Q: What does r²SCAN give for W replacing Ga (W$_\text{Ga}$) in CuAu-I Ga$_{0.5}$Al$_{0.5}$As (an ordered alloy) (remark: this charge state isn't settled)?
A: The net atomic charge of W from Bader analysis, defect charge state 0 is 0.88 e and the net atomic charge of W from Bader analysis, defect charge state -1 is 0.75 e.

Q: What does HSE06 on r2SCAN geometries give for an O atom (bonded to 2 In and 2 Zn; to 2 In and 1 Zn without the defect; 2.85 Å from the defect) at an O vacancy holding one H (charge -1; as H on metal; the missing O was bonded to 2 In and 2 Zn; nearest metals In at 1.5 Å, In at 2.1 Å, Zn at 2.5 Å, Zn at 2.6 Å and Ga at 3.9 Å) in InGaZnO$_4$ (amorphous, low density, 5.24 g/cm³) (remark: such values missed their lab check; a learned potential made the glass; metals trap two of the electrons, and in HSE06 such forms are almost never as stable as charge +1)?
A: The NQCC C_Q for ¹⁷O is 2.49 MHz.

Task: estimate the PBE0-D3(BJ) on r2SCAN+rVV10 geometries result for one Ar atom in hydrogenated amorphous silicon carbide (SiC:H) with 42% H (modelled as Si40C44H60) (at one cell's bottleneck, in a ring of 12 Si and 12 C atoms, centred 1.4 Å from the nearest atom of the undisturbed glass, closest contact Ar to H 2.23 Å) (remark: not checked against measurements; the glass is a bond-switching model).
Answer: bottleneck energy of the easiest permeation path through the glass, relative to the permeant in vacuum 2.23 eV and activation energy for diffusion, from the most stable site to the top of the easiest path through the glass 1.87 eV

Q: What does r²SCAN give for a Zn atom (bonded to 4 O; 2.38 Å from the defect) at interstitial H (charge -1; as a hydroxyl; nearest metals Zn at 2.4 Å, Zn at 2.5 Å, Zn at 2.6 Å, Zn at 2.6 Å and Zn at 2.7 Å) in non-crystalline In-Zn oxide of metal composition In:Zn = 1:3 (remark: not checked against measurements; a learned potential made the glass; it may ionize in a larger cell; metals trap two of the electrons, and in HSE06 such forms are almost never as stable as charge +1; without the cell's charged background, about 0.2 eV higher per unit of positive charge; with the core hole its sign may differ)?
A: The initial-state Zn 1s core-level binding energy shift relative to the Zn average in the defect-free film is 0.12 eV and the initial-state zinc 1s core-electron binding energy minus that of the same atom without the defect is 0.07 eV.

Task: estimate the ωB97M-V//ωB97X-D3(BJ) result for gaseous Rh(EtCp)(cod) (name: (1,5-cyclooctadiene)(ethylcyclopentadienyl)rhodium) (remark: not checked against measurements; the ion is at best metastable).
Answer: adiabatic electron affinity EA_ad -0.29 eV and first VDE of the corresponding monoanion 0.27 eV

Task: estimate the r²SCAN result for a Ga atom (neighbours O at 1.83, 1.84 and 1.88 Å; nearest metal Zn at 2.89 Å; 1.74 Å from the defect) at an O vacancy (charge +1; the missing O was bonded to 1 In, 1 Ga and 1 Zn; nearest metals Ga at 1.7 Å, In at 1.9 Å, Zn at 2.0 Å, Ga at 3.2 Å and Zn at 3.5 Å) in amorphous phase of In-Ga-Zn-O with 2:1:1 cation stoichiometry (remark: not checked against measurements; a learned potential made the glass; this method's Ga and In couplings were 30 to 70% too small in two measured radicals; the isotropic part lacks core polarization; this form is never the stable one in HSE06).
Answer: isotropic average Tr(A)/3 of the ⁶⁹Ga hyperfine tensor 747 MHz, smallest-magnitude principal component of the ⁶⁹Ga HFC tensor 706 MHz, principal value of A(⁶⁹Ga) with the second-largest magnitude 708 MHz and ⁶⁹Ga hyperfine coupling A$_{zz}$ (largest-magnitude principal value) 828 MHz

Q: What does DD-RSH-CAM give for W replacing Hf (W$_\text{Hf}$) in ordered Hf$_{0.5}$Zr$_{0.5}$O$_2$ (P$\bar{1}$) (an ordered alloy)?
A: The ZPL for capture of a valence-band hole (initial charge state +1) is 3.43 eV, the Franck–Condon relaxation energy on hole trapping by the +1 charge state is 0.97 eV, the average vibrational quantum for hole capture by a center of charge +1 is 81 meV, the lower-bound Huang-Rhys factor for capture of a hole by the defect with charge +1 is 12.0, the crossing-point barrier for nonradiative multiphonon hole capture by the center in charge state +1 is 1.55 eV and the luminescence band maximum for radiative capture of a hole by the defect with charge +1 is 2.45 eV.

Q: What does RPBE give for C at the coincidence interface of Rh(111) with Si-terminated 3C-SiC(111) (one solute atom per 0.75 nm², matched at 4:3 surface cells, rotated by 30°, SiC strained by 0.7% and 0.7%) (remark: the same calculation in r2SCAN missed its lab check; an idealized interface, with no sites tried inside the SiC; the conductor would break within itself first)?
A: The Δ(2γ_int) per solute atom in the Rice-Wang model, solute on the Rh fracture surface (negative = embrittling) is -0.27 eV.